Q: What does mBEEF give for AgAsAuO8PSr2 (No. 38)?
A: The directionally averaged hole effective mass (harmonic mean) is 1.840 m_e and the excess enthalpy over a mechanical mixture of Amm2 Sr2Ag2AsPO8 and Amm2 Sr2Au2AsPO8 is 8.976 meV/atom.

Task: estimate the PBEsol result for ScZrSnN (P-3m1) (remark: without LO-TO splitting).
Answer: highest phonon wavenumber at q = 0 (without LO–TO splitting) 528 cm⁻¹

Q: What does LDA give for 1T-NbSe2 (P-3m1)?
A: The mean density of states in a window of roughly ±0.4 eV centred on EF is 0.561 states/eV per atom.

Q: What does r2SCAN give for Cu2CrGaO4 (C2/m)?
A: The Debye temperature (elastic) is 492.4 K.

Q: What does r2SCAN give for C3Si2Ti (No. 25)?
A: The formation enthalpy is -0.23 eV/atom.

Q: What does HSE06 give for Al4InP3Se3 (No. 25) (lattice parameters set to Al4GaP3Se3 values)?
A: The computed minimum direct band gap is 2.014 eV.

Task: estimate the HSE06 result for HgMgO3Zn (No. 10).
Answer: computed VBM–CBM gap 2.05 eV

Task: estimate the HSE06 result for HfAu5Al (P4/mmm) (on the lattice of HfPt5Al).
Answer: computed VBM–CBM gap 0.00 eV

Task: estimate the HSE06 result for LiCdTeI (R3m).
Answer: computed VBM–CBM gap 2.26 eV

Q: What does PBEsol give for MgBeZn2O4 (I-42m)?
A: The Debye temperature (elastic) is 544.7 K.

Task: estimate the PET-OMat-S (machine-learned potential) result for CaMgC3 (Pmn21).
Answer: formation enthalpy -0.03 eV/atom

Task: estimate the LDA result for CsCl-type iron monosilicide (at 9 GPa).
Answer: volume per atom 9.6 Å^3/atom

Task: estimate the r2SCAN result for Al4SrY (No. 216) (under biaxial strain of +0.5% in the (110) plane).
Answer: volume per atom 21.8 Å^3/atom

Q: What does mBEEF give for Co4HfSi4Zr (No. 65)?
A: The mean density of states in a window of roughly ±0.2 eV centred on EF is 0.399 states/eV per atom.

Task: estimate the r2SCAN result for Ga4Ti2Y (No. 139).
Answer: intrinsic resistivity at 300 K 39.7 μΩ·cm

Task: estimate the HISS result for AsGa2In3P4 (No. 160).
Answer: computed VBM–CBM gap 1.26 eV

Q: What does HSE06 give for Ba2LaO6Ru (No. 148) (under uniaxial strain of -1% in the [11-20] direction) (remark: not the ground state)?
A: The unit-cell parameter c is 14.73 angstrom, the density ρ is 6.536 g/cm³, the average nearest-neighbor distance is 2.149 angstrom, the shortest Ba–neighbor distance in the first coordination shell is 2.750 angstrom, the longest Ba bond length in the first coordination shell is 3.182 angstrom and the mean transverse normal strain is 0.479 %.

Q: What does HSE06 give for GaAlAsN (Pmc21)?
A: The computed minimum direct band gap is 0.727 eV.

Q: What does LDA give for ω-titanium (+1.5% strain along [0001], no Poisson relaxation) (remark: without LO-TO splitting)?
A: The highest phonon wavenumber at q = 0 (without LO–TO splitting) is 214 cm⁻¹.

Task: estimate the MS-B86bl result for NbSi2TaW2 (No. 42).
Answer: mean density of states in a window of roughly ±0.2 eV centred on EF 0.743 states/eV per atom

Task: estimate the r2SCAN+D3(BJ) result for At2Zn (No. 137).
Answer: volume per atom 39.2 Å^3/atom

Q: What does r2SCAN give for As2In3N (No. 156) (under biaxial strain of +2% in the (10-10) plane)?
A: The unit-cell parameter c is 10.27 angstrom, the density ρ is 5.772 g/cm³, the average nearest-neighbor distance is 2.410 angstrom, the shortest In–neighbor distance in the first coordination shell is 2.177 angstrom, the longest In bond length in the first coordination shell is 2.684 angstrom and the perpendicular strain ε⊥ along the (10-10) normal is -1.849 %.

Task: estimate the r2SCAN result for C3NbTiW (No. 156).
Answer: volume per atom 10.6 Å^3/atom

Task: estimate the PBEsol result for Ca2CuO4 (No. 139).
Answer: single-crystal elastic constant C33 281.7 GPa, single-crystal elastic constant C44 63.01 GPa, VRH Poisson's ratio 0.282, polycrystalline longitudinal elastic wave velocity vl 7.224 km s⁻¹, polycrystalline shear wave velocity 3.979 km s⁻¹ and Debye temperature (elastic) 585.0 K